Simulation summary

cubic Sc₂O₃, Mg replacing Sc next to interstitial H, charge 0, on the Sc site with 6 O at 2.08 to 2.16 Å, atom: Mg with 1 H at 2.02 Å and 6 O at 2.05 to 2.19 Å, part of the defect by PBEsol ΔSCF on r2SCAN geometries (remark: such values missed their lab check, which had only other elements; the frozen core may make Mg's shifts 10 to 20% too large) → Mg 2p core-level shift with respect to Mg_Sc in the -1 charge state 0.36 eV
rock-salt MgO, Sc replacing Mg next to an O vacancy, charge +1, atom: Mg with 5 O at 2.06 to 2.14 Å, 2.1 Å from the defect by r2SCAN ΔSCF (remark: such values missed their lab check, which had only other elements; the frozen core may make Mg's shifts 10 to 20% too large) → Mg 2p core-level binding energy shift from the defect-free crystal 0.05 eV, initial-state Mg 2p binding-energy shift with respect to the pristine crystal 0.43 eV, core-hole screening component of the magnesium 2p XPS chemical shift vs. the defect-free crystal -0.38 eV